First-principles data

LDA predicts that GeWO$_5$ [Amm2, no. 38] (remark: doubtful: it includes the strain energy of another functional's geometry) has a formation energy of -2.01 eV/atom.
rSCAN gives monoclinic potassium hexachlorostannate (remark: doubtful: it includes the strain energy of another functional's geometry) a formation energy of -1.70 eV/atom. When K2SnCl6 (Fm-3m) is measured, the formation enthalpy is -1518 kJ/mol, or -1.748 eV/atom (single crystal, 298 K).
vdW-DF-cx gives ordered IrGe$_{0.125}$Si$_{0.875}$ [R3, no. 146] (remark: doubtful: it includes the strain energy of another functional's geometry) a formation energy of -0.54 eV/atom.
SevenNet-0 (machine-learned potential) predicts that barium lanthanum indate [I4mm, no. 107] has a formation energy of -2.51 eV/atom.